DD-PBE0 on HSE06 geometries predicts that W on Al's site in wurtzite AlN (P63mc) (charge -1, spin 2, about Cs symmetry, nucleus: N with 3 Al at 1.85 to 1.87 Å and 1 W at 2.09 Å, 2.09 Å from the atom with the most spin) (remark: sensitive to the k-mesh) has an isotropic ¹⁴N hfcc of -0.48 MHz, a nitrogen-14 anisotropic hyperfine parameter (A∥ − a)/2 of -0.84 MHz, a ¹⁴N nuclear quadrupole coupling constant of 0.70 MHz and a N↑ − N↓ in the atom's Voronoi cell of 0.157 electrons.